With transition-state theory on optB88-vdW//r2SCAN+rVV10, we obtain for trihydrido(trimethylamine)aluminium adsorbed on methylated amorphous SiO2 with 2.8 Si-CH3/nm² and 1.4 OH/nm² (model of SiOCH) (1.45 nm² cell, gas at 10 Pa) (remark: not checked against measurements; one patch of a glass that a learned potential made; the slab may have a lower form) a log10 of the equilibrium site occupancy (fraction of sites) by the intact molecule at 250 °C, neglecting reactions of -4.1.
Calculations on MoF6 adsorbed on a full inhibitor layer of acetylacetone (enol) (bound by Hacac → C5H7O2* + ½ H2; 2.7 per nm²), less one molecule per cell, on bare W(110) (1.48 nm² cell, gas at 10 Pa) with transition-state theory on optB88-vdW//r2SCAN+rVV10 (remark: not checked against measurements; with estimated vibrations) yield a log10 of the equilibrium site occupancy (fraction of sites) by the intact molecule at 400 °C, neglecting reactions of 0.0.